Computed values

- PdBi (space group P6₃/mmc): PBEsol + SOC TCR at 300 K 0.34 % per K, resistivity ρ at T = 77 K 3.1 μΩ-cm, 300 K resistivity of a 8 nm line along the most conductive of the three axes 27 μΩ-cm, current-weighted electron mean free path at 300 K 8.8 nm, Drude scattering time τ at 300 K 9.3 fs, electronic part of the thermal conductivity at 300 K derived from the electrical resistivity via the W–F law 50 W/(m K)
- CaGaN (space group P4/nmm): r2SCAN meta-GGA TCR at 300 K 0.38 % per K, resistivity ρ at T = 77 K 2.3 μΩ-cm, 300 K resistivity of a 8 nm line along the most conductive of the three axes 21 μΩ-cm, current-weighted electron mean free path at 300 K 18 nm, Drude scattering time τ at 300 K 20 fs, electronic part of the thermal conductivity at 300 K derived from the electrical resistivity via the W–F law 52 W/(m K)
- spinel CuRh₂Se₄: r2SCAN meta-GGA TCR at 300 K 0.36 % per K, resistivity ρ at T = 77 K 38 μΩ-cm, 300 K resistivity of a 8 nm line along the most conductive of the three axes 240 μΩ-cm, current-weighted electron mean free path at 300 K 1.5 nm, Drude scattering time τ at 300 K 5.9 fs, electronic part of the thermal conductivity at 300 K derived from the electrical resistivity via the W–F law 3.4 W/(m K)
- LaNiSi₂ (space group Cmcm): r2SCAN meta-GGA TCR at 300 K 0.38 % per K, resistivity ρ at T = 77 K 2.9 μΩ-cm, 300 K resistivity of a 8 nm line along the most conductive of the three axes 31 μΩ-cm, current-weighted electron mean free path at 300 K 7.0 nm, Drude scattering time τ at 300 K 11 fs, electronic part of the thermal conductivity at 300 K derived from the electrical resistivity via the W–F law 31 W/(m K)
- YV₆Ge₆ (space group P6/mmm): r2SCAN meta-GGA TCR at 300 K 0.39 % per K, resistivity ρ at T = 77 K 4.0 μΩ-cm, 300 K resistivity of a 8 nm line along the most conductive of the three axes 48 μΩ-cm, current-weighted electron mean free path at 300 K 10 nm, Drude scattering time τ at 300 K 25 fs, electronic part of the thermal conductivity at 300 K derived from the electrical resistivity via the W–F law 21 W/(m K)
- Hf₂TiN (space group Immm): r2SCAN meta-GGA TCR at 300 K 0.39 % per K, resistivity ρ at T = 77 K 4.0 μΩ-cm, 300 K resistivity of a 8 nm line along the most conductive of the three axes 25 μΩ-cm, current-weighted electron mean free path at 300 K 6.2 nm, Drude scattering time τ at 300 K 13 fs, electronic part of the thermal conductivity at 300 K derived from the electrical resistivity via the W–F law 26 W/(m K)
- HfCuSiAs (space group P4/nmm): PBEsol + SOC TCR at 300 K 0.39 % per K, resistivity ρ at T = 77 K 2.0 μΩ-cm, 300 K resistivity of a 8 nm line along the most conductive of the three axes 47 μΩ-cm, current-weighted electron mean free path at 300 K 17 nm, Drude scattering time τ at 300 K 24 fs, electronic part of the thermal conductivity at 300 K derived from the electrical resistivity via the W–F law 41 W/(m K)
- MgPd5Zn2 (space group I4/mmm): r2SCAN meta-GGA TCR at 300 K 0.35 % per K, resistivity ρ at T = 77 K 1.3 μΩ-cm, 300 K resistivity of a 8 nm line along the most conductive of the three axes 31 μΩ-cm, current-weighted electron mean free path at 300 K 34 nm, Drude scattering time τ at 300 K 40 fs, electronic part of the thermal conductivity at 300 K derived from the electrical resistivity via the W–F law 99 W/(m K)
- CaAu₄Cd₂ (space group I4/mmm): r2SCAN meta-GGA TCR at 300 K 0.34 % per K, resistivity ρ at T = 77 K 3.0 μΩ-cm, 300 K resistivity of a 8 nm line along the most conductive of the three axes 30 μΩ-cm, current-weighted electron mean free path at 300 K 13 nm, Drude scattering time τ at 300 K 11 fs, electronic part of the thermal conductivity at 300 K derived from the electrical resistivity via the W–F law 54 W/(m K)
- HfZr₅ (space group P6/mmm): PBEsol + SOC TCR at 300 K 0.35 % per K, resistivity ρ at T = 77 K 6.5 μΩ-cm, 300 K resistivity of a 8 nm line along the most conductive of the three axes 51 μΩ-cm, current-weighted electron mean free path at 300 K 4.1 nm, Drude scattering time τ at 300 K 8.5 fs, electronic part of the thermal conductivity at 300 K derived from the electrical resistivity via the W–F law 20 W/(m K)
- SrMgIn3 (space group I-4m2): r2SCAN meta-GGA TCR at 300 K 0.34 % per K, resistivity ρ at T = 77 K 4.0 μΩ-cm, 300 K resistivity of a 8 nm line along the most conductive of the three axes 37 μΩ-cm, current-weighted electron mean free path at 300 K 14 nm, Drude scattering time τ at 300 K 14 fs, electronic part of the thermal conductivity at 300 K derived from the electrical resistivity via the W–F law 39 W/(m K)
- A15 Mo₃Sn: PBEsol + SOC TCR at 300 K 0.37 % per K, resistivity ρ at T = 77 K 2.3 μΩ-cm, 300 K resistivity of a 8 nm line along the most conductive of the three axes 31 μΩ-cm, current-weighted electron mean free path at 300 K 5.8 nm, Drude scattering time τ at 300 K 10 fs, electronic part of the thermal conductivity at 300 K derived from the electrical resistivity via the W–F law 41 W/(m K)
- PrRuGe (space group P4/nmm): r2SCAN meta-GGA TCR at 300 K 0.35 % per K, resistivity ρ at T = 77 K 11 μΩ-cm, 300 K resistivity of a 8 nm line along the most conductive of the three axes 65 μΩ-cm, current-weighted electron mean free path at 300 K 2.9 nm, Drude scattering time τ at 300 K 7.5 fs, electronic part of the thermal conductivity at 300 K derived from the electrical resistivity via the W–F law 12 W/(m K)
- 312 MAX phase Ti₃SnC₂: PBEsol + SOC TCR at 300 K 0.45 % per K, resistivity ρ at T = 77 K 1.2 μΩ-cm, 300 K resistivity of a 8 nm line along the most conductive of the three axes 29 μΩ-cm, current-weighted electron mean free path at 300 K 13 nm, Drude scattering time τ at 300 K 22 fs, electronic part of the thermal conductivity at 300 K derived from the electrical resistivity via the W–F law 51 W/(m K)
- Mg₄IrCu (space group I422): PBEsol + SOC TCR at 300 K 0.36 % per K, resistivity ρ at T = 77 K 3.4 μΩ-cm, 300 K resistivity of a 8 nm line along the most conductive of the three axes 58 μΩ-cm, current-weighted electron mean free path at 300 K 19 nm, Drude scattering time τ at 300 K 39 fs, electronic part of the thermal conductivity at 300 K derived from the electrical resistivity via the W–F law 35 W/(m K)
- Y₅As₄P (space group I4/m): r2SCAN meta-GGA TCR at 300 K 0.38 % per K, resistivity ρ at T = 77 K 4.4 μΩ-cm, 300 K resistivity of a 8 nm line along the most conductive of the three axes 140 μΩ-cm, current-weighted electron mean free path at 300 K 27 nm, Drude scattering time τ at 300 K 43 fs, electronic part of the thermal conductivity at 300 K derived from the electrical resistivity via the W–F law 19 W/(m K)
- L12-ordered Cu₃Ag: r2SCAN meta-GGA TCR at 300 K 0.36 % per K, resistivity ρ at T = 77 K 0.43 μΩ-cm, 300 K resistivity of a 8 nm line along the most conductive of the three axes 12 μΩ-cm, current-weighted electron mean free path at 300 K 32 nm, Drude scattering time τ at 300 K 27 fs, electronic part of the thermal conductivity at 300 K derived from the electrical resistivity via the W–F law 290 W/(m K)
- Hf₄Al₃ (space group P6/mmm): r2SCAN meta-GGA TCR at 300 K 0.36 % per K, resistivity ρ at T = 77 K 3.4 μΩ-cm, 300 K resistivity of a 8 nm line along the most conductive of the three axes 19 μΩ-cm, current-weighted electron mean free path at 300 K 12 nm, Drude scattering time τ at 300 K 19 fs, electronic part of the thermal conductivity at 300 K derived from the electrical resistivity via the W–F law 35 W/(m K)
- Sc₅Sb₄Te (space group I4/m): r2SCAN meta-GGA TCR at 300 K 0.37 % per K, resistivity ρ at T = 77 K 2.6 μΩ-cm, 300 K resistivity of a 8 nm line along the most conductive of the three axes 38 μΩ-cm, current-weighted electron mean free path at 300 K 15 nm, Drude scattering time τ at 300 K 25 fs, electronic part of the thermal conductivity at 300 K derived from the electrical resistivity via the W–F law 37 W/(m K)